Simulation summary

| Crystal | Space group | Theory | Result | experiment |
|---|---|---|---|---|
| RaCoO2Br | Cmcm | HSE06 | computed least direct gap 3.70 eV; computed band gap with spin-orbit coupling 3.70 eV | - |
| CaZn2(BO3)2 | P-3 | HSE06 | computed least direct gap 5.59 eV; computed band gap with spin-orbit coupling 5.18 eV | - |
| Ac2MgN2I2 | I4/mmm | HSE06 | computed least direct gap 1.98 eV; computed band gap with spin-orbit coupling 1.44 eV; computed least direct gap with spin-orbit coupling 1.93 eV | - |
| TiIn2F8 | C2/m | HSE06 | computed least direct gap 3.09 eV; computed band gap with spin-orbit coupling 2.96 eV | - |
| YScSe3 | Cmcm | HSE06 | computed least direct gap 1.42 eV; computed band gap with spin-orbit coupling 0.85 eV | - |
| Na2SrMg(PO4)2 | C2/c | r2SCAN | computed least direct gap 6.07 eV | - |
| HgSe (mercury selenide) | Pnma | HSE06 | computed least direct gap 0.79 eV; computed band gap with spin-orbit coupling 0.77 eV; computed least direct gap with spin-orbit coupling 0.77 eV | HgSe (F-43m): band gap 0.0 eV (zero-gap material) |
| Cs3InSb2 | Ibam | HSE06 | computed least direct gap 1.28 eV; computed band gap with spin-orbit coupling 1.17 eV; computed least direct gap with spin-orbit coupling 1.22 eV | - |